Computed values

r2SCAN run on Cr5N6 (P63/mcm), Ga(i) (remark: with one Cr atom pushed out of its site, may include the filling of a band, with the framework broken) finished: binding energy of one added Ga atom = -0.92 eV